Computed values

a shorted capacitor of polar (Pca21) ZrO2 (111) between Ru(0001) electrodes, 6 cation planes thick, hcp Ru strained to fit the film, abrupt single-domain model, polarization counted from cubic fluorite, with 1/2 F added for each outermost cation at its top interface, polarized toward the top interface by r2SCAN+rVV10 (remark: not checked against measurements; rough, as the potential in the film isn't linear; the film became distorted at an interface) → dielectric displacement at the film centre 40.7 μC cm⁻²
a shorted capacitor of wurtzite AlN (0001) between Ru(0001) electrodes, 16 cation planes thick, hcp Ru strained to fit the film, abrupt single-domain model by r2SCAN+rVV10 (remark: not checked against measurements; sensitive to the k-mesh) → dielectric displacement at the film centre 135.4 μC cm⁻²